First-principles data

According to r2SCAN, BaCu2BS4 (I-42m, no. 121) has a shortest B–S bond length of 1.93 Å, a shortest Cu–S bond length of 2.41 Å and a shortest Ba–S bond length of 3.01 Å.
At the r2SCAN level, Ni3Cu2Al3 (P-1, no. 2) shows a plasma frequency ωp of 4.26 eV, a root-mean-square Fermi velocity of 4.53 ×10⁵ m/s, a figure of merit ρ0λ of 13.0 ×10⁻¹⁶ Ω m², a lowest plasma frequency ωp of 3.85 eV, a largest intraband plasma frequency of 4.60 eV and a product of bulk resistivity and mean free path (ρ0λ) along the optimal axis of 11.6 ×10⁻¹⁶ Ω m².
According to r2SCAN, AgPtF5 (C2/c, no. 15) has an average atomic basin volume of silver from Bader analysis of 18.7 Å³, an average atomic basin volume of platinum from Bader analysis of 13.0 Å³ and an average atomic basin volume of fluorine from Bader analysis of 14.7 Å³.
At the r2SCAN+rVV10 level, AgNb2Se2S4 (C2/m) shows an absorptive part ε2 of the interband dielectric function averaged from 800 to 2500 nm of 9.7.
At the r2SCAN level, Sc4PdZn2Al (R-3m, no. 166) shows an electric field gradient Vzz at Pd of 2.68 ×10²¹ V/m², an EFG asymmetry parameter η at the Pd site of 0.00, a Pd quadrupolar coupling constant CQ (absolute value) of 42.7 MHz, a Pd NQR frequency ν_NQR (highest line) of 12.8 MHz, an electric field gradient Vzz at Zn of 0.44 ×10²¹ V/m² and an EFG asymmetry parameter η at the Zn site of 0.00.
According to r2SCAN+rVV10, RbAg2U2S6 (P-1, no. 2) has a volume of 25.5 A^3/atom.
At the r2SCAN level, SrIrZn2Ga (P4/mmm, no. 123) shows a bare Drude plasma energy of 2.86 eV, a lowest principal unscreened plasma frequency of 2.79 eV, a position of the lowest plasmon resonance of 0.82 eV, an optical transparency window width ΔE above the plasmon of 0.08 eV, an αs (opaque sample) of 63 % and a T_lum (film thickness 10 nm) of 39 %.
At the r2SCAN+U level, NaCu2NiCl6 (P-1, no. 2) shows a magnetic moment of 0.00 μB per atom.
At the r2SCAN level, MoPd9Au2 (P4/mmm) shows a volume of 15.3 A^3/atom.
According to r2SCAN+U, inverse spinel Co2TiO4 (Imma, no. 74) has an elastic tensor component C44 of 78.6 GPa, an elastic tensor component C55 of 73.7 GPa and an elastic tensor component C66 of 39.2 GPa.
At the r2SCAN+rVV10 level, Sr6Si2NH (P2_1/c, no. 14) shows an electron effective mass me* at 4° from the (001) normal of 0.27 m0, an effective electron mass in the b direction of 0.55 m0 and a conduction-band effective mass at 4° from the a axis of 0.75 m0.
According to r2SCAN, AcPdPtO6 (P-31c, no. 163) has an Ac 5f orbital occupancy per atom of 0.4, a mean energy of the filled actinium 5f states measured from the Fermi level of -2.96 eV, an O 2p orbital occupancy per atom of 4.7 and a mean energy of the filled oxygen 2p states measured from the Fermi level of -3.23 eV.
At the r2SCAN level, TiNbCr4 (F-43m, no. 216) shows an elastic tensor component C11 of 322 GPa, an elastic tensor component C12 of 181 GPa and an elastic tensor component C44 of 90.3 GPa.
At the r2SCAN+U+rVV10 level, CuOsBr6 (C2/m, no. 12) shows a ΔHf of -0.29 eV/atom.
At the r2SCAN level, Y8GaSe4S3 (R-3m, no. 166) shows a mean energy of the filled selenium 4p states measured from the Fermi level of -4.85 eV, a S 3p orbital occupancy per atom of 4.6 and a mean energy of the filled sulfur 3p states measured from the Fermi level of -5.48 eV.
At the r2SCAN level, Ta3Nb4Ru (P4/mmm, no. 123) shows a Ta 5d projected DOS at the Fermi level (states/eV per Ta atom) of 0.83, a Nb 4d projected DOS at the Fermi level (states/eV per Nb atom) of 0.82 and a Ru 4d projected DOS at the Fermi level (states/eV per Ru atom) of 0.47.